Calculated properties

HfTaMoC3 in P3m1 by r2SCAN meta-GGA -> cell volume per atom 11.3 Å3/atom
MnSe3Sn in R3, +1% uniaxial strain along [0001] by DFT (PBE) -> cell volume per atom 25.0 Å3/atom